DFT results

PBEsol ΔSCF on r2SCAN+rVV10 geometries run on uncovered (110) face of molybdenum, surface Mo atom (bonded to H and 10 Mo; level with the adsorbate-free surface's top heavy atom; one of 2 alike) beside reacted MeOH (split into CH3O (on Mo) and H (on Mo)), coverage = 0.89/nm2 (remark: other products may be lower) finished: BE(Mo 3d5/2) relative to the Fermi edge with single-line experimental calibration = 227.64 eV, Mo 3d5/2 CLS relative to the substrate component = -0.25 eV